beta-NaFeO2-type zinc germanium dinitride, (100)-oriented surface by r²SCAN → E_surf 1.83 J m⁻²
tetragonal Ni3Cu4Zn (P4mm, No. 99) by r²SCAN → current spin polarization (I_maj − I_min)/(I_maj + I_min) 38 %, min. plasma freq. over all directions 4.86 eV, maximum plasma frequency over all directions 4.92 eV, ρ × λ 9.4 10⁻¹⁶ Ω m², best-axis resistivity scaling figure of merit ρ_0 × λ 9.2 10⁻¹⁶ Ω m², resistivity–mean free path product along the least favorable axis 9.7 10⁻¹⁶ Ω m²
hexagonal Ni3Sn by PBEsol → mass density 9.86 g/cc, formation energy ΔE_cp relative to the most competing phases -26 meV per atom, D(E_F) 0.52 per eV per atom
rhombohedral MgHfN2 (R-3m, No. 166) by HSE06 → calculated smallest direct band-gap energy E_g,dir 3.46 eV
rhombohedral Na3HgF6 (R3, No. 146) by vdW-DF-cx (remark: the magnetic order is undecided) → magnetic moment per atom 0.10 μ_B/atom
wurtzite-kesterite Ag2ZnSiS4 by r²SCAN+rVV10 → G-modulus 19 GPa, Young's modulus 53 GPa
rhombohedral Sr4PtO6 (R-3c, No. 167) by the Bethe-Salpeter equation for an X-ray absorption spectrum (on r²SCAN's bands) → BSE absorption cross-section at the first O K-edge peak 2.10 Mb
monoclinic Sn2SiSe6 (C2/c, No. 15) by r²SCAN+rVV10 → formation energy per atom -0.38 eV per atom
MgV4S8 (F-43m) by r²SCAN → mass density 3.35 g/cc, formation energy ΔE_cp relative to the most competing phases 11 meV per atom, crystal binding energy relative to isolated atoms 4.60 eV per atom
cubic ScMg2Zn (F-43m, No. 216) by r²SCAN → calculated VBM–CBM gap 0.00 eV
LiZn3Ga (P21/m) by r²SCAN → width of the hyperbolic energy window 0.00 eV, chroma √(a*² + b*²) 3, perceptual lightness L* 88.2, colour coordinate a* -1, b* color value (+ yellow, − blue) -3, lowest of the three principal plasma energies 6.01 eV
monoclinic Bi3Sb2Te2 (C2/m, No. 12) by G0W0 from r²SCAN → τ_e at 2 eV (G₀W₀) 7.6 fs, hot-electron inelastic mean free path at 2 eV calculated with G0W0 3.3 nm, hot-electron inelastic mean free path at 5 eV calculated with G0W0 1.41 nm, τ_h at 2 eV (G₀W₀) 11.9 fs, inelastic scattering length of holes at 2 eV in the G0W0 approximation 6.0 nm